First-principles data

When AlLuHF5 (#107) is calculated with r2SCAN+D4 (remark: doubtful: it includes the strain energy of another functional's geometry), the alloy formation enthalpy from the Fm-3m parent compounds LuAlF6 and LuAlH6 is 4.611 meV/atom.